compound; system; method; remark; solution energy (against bulk Y) [eV]
interstitial Y in amorphous Cu50Zr50; largest-void insertion with ionic relaxation, mean of the per-site values; PBEsol on r2SCAN geometries; "not checked against measurements; a learned potential made the glass"; 0.85